First-principles data

crystal & case & functional & remark & product-state O-Li distance between the atoms intended to bond [Å] \\
\hline
LiF(100) surface & ligand transfer F* + CF3COOH → CF3COO* + HF, which hands CF3COO to a top Li atom (originally bonded to 5 F), 1.18 nm² slab cell & r2SCAN+rVV10 & the ligand ends on another atom & 3.86 \\